DFT results

When Ti₁₀Ga₃Sb₃ (#42) is calculated with r2SCAN, the mean atomic volume is 17.3 Å^3/atom.
We ran r2SCAN on VCoIr (#11) and found that its net magnetization is 0.24 Bohr magnetons per atom.